- AlB2-type BaGa₂, (0001) slab: DFT-PBE electron work function 1.53 eV
- Ga-doped Ge with a doping level of 10^19.6 cm⁻³ and a growth temperature of 720 °C: VASP (PBEsol with hybrid band edges) log₁₀(p/cm⁻³) 19.60, acceptor level EA 0.00817 eV, supersaturation Δμ -0.502 eV
- PbI2 [Fm-3m]: r2SCAN+rVV10 density ρ 6.31 g cm⁻³, energy above the convex hull of competing phases 113 meV atom⁻¹, cohesive energy of the solid 2.62 eV per atom [measured: PbI2 (P-3m1): density 6.16 g/cm³ (specific gravity), cohesive energy 2.02 eV per atom (heats of formation)]
- Li3SrAlO4 [P1]: r2SCAN+rVV10 cell volume per atom 10.8 Å³/atom
- Bi5SbO8(PO4)2 [P2]: hybrid DFT (HSE06) theoretical direct band gap 2.40 eV
- h-boron nitride [P6₃/mmc]: HSE06+D3 net magnetization 0.00 μ_B/atom
- Ca₃SiO [Pm3̄m], (211) slab: DFT-PBE surface energy 0.90 J m⁻²
- perovskite barium zirconium sulfide [Pnma]: r2SCAN+rVV10 cell volume per atom 24.3 Å³/atom
- pyrite iron(II) disulfide, (100) slab, non-spin-polarized: r2SCAN+rVV10 ionization potential 5.26 eV
- CsPt₃Ag₂ [P6/mmm]: DFT-PBE formation energy 0.07 eV per atom
- Ca₃SiO₄I₂ [P1̄]: DFT (r2SCAN) net magnetization 0.00 μ_B/atom
- Ra₃Pd₈ [P4̄m2]: DFT (r2SCAN) density ρ 9.94 g cm⁻³, cohesive energy of the solid 3.76 eV per atom, density of states at the Fermi level 0.58 per eV per atom